Q: What does r²SCAN+rVV10 give for Cl/rutile-SnO2(110) (clean surface) (areal density of adsorbates: 0.78 nm⁻²)?
A: The shortest Cl-Sn bond length between adsorbate and surface is 2.48 angstrom.